{"compound": "Sr2Lu2Cu2Se3S3", "space_group": "Cm", "system": "+3% uniaxial deformation along [010], cell otherwise fixed", "method": "PBEsol", "lowest zone-center optical phonon frequency (negative if imaginary) [1/cm]": 48.98, "direction-averaged optical dielectric constant": 7.391, "long-wavelength refractive index n∞ averaged over polarisation directions": 2.719}